Simulation summary

Boltzmann equation in r2SCAN+U, with P's mass set to 121.8 run on LaCrPO6 (space group Cc), temperature: 300, mass of: P, mass: 121.8 (remark: without scattering by spins) finished: lattice thermal conductivity along b at 300 K by the Boltzmann equation in r2SCAN+U, with one element's mass changed = 3.88 W/(m K), lattice thermal conductivity along c at 300 K by the Boltzmann equation in r2SCAN+U, with one element's mass changed = 2.92 W/(m K)